DFT (r2SCAN) run on amorphous InGaZnO4 of low density (5.24 g/cm³), O atom (bonded to 2 In and 2 Zn; 2.68 Å from the defect) at an O vacancy holding one H (charge -1; as H on metal; the missing O was bonded to 1 In, 1 Ga and 1 Zn; nearest metals In at 1.5 Å, Ga at 1.7 Å, Zn at 1.9 Å, Zn at 3.4 Å and Zn at 3.4 Å) (remark: not checked against measurements; a learned potential made the glass; metals trap two of the electrons, and in HSE06 such forms are almost never as stable as charge +1; without the cell's charged background, about 0.2 eV higher per unit of positive charge; with the core hole its sign may differ) finished: initial-state O 1s core-level binding energy shift relative to the O average in the defect-free film = -0.18 eV, O 1s binding energy shift without final-state effects, relative to the same atom in the absence of the defect = 0.02 eV